Calculated properties

| Crystal | System | Method | Remark | ²⁹Si a_iso [MHz] | ²⁹Si anisotropic HFCC A_aniso (A∥ = A_iso + 2A_aniso) [MHz] |
|---|---|---|---|---|---|
| silicon (Si) | divacancy (V2), charge +1, spin 1/2, about C2h symmetry, nucleus: Si with 4 Si at 2.35 to 2.38 Å, 3.81 Å from the atom with the most spin, mean of 4 alike | PBEsol on HSE06 geometries | the ground state is unsure; not the lowest state that a search found; the isotropic part lacks core polarization | -11.5 | -1.53 |